With RPBE//rev-vdW-DF2, we obtain for the reaction WOCl4* → WOCl3* + Cl* on Si-terminated tetragonal WSi2(112) (remark: this method puts whole depositions too far uphill; the surface itself rearranges) a reaction energy (each species adsorbed separately) of -1.05 eV.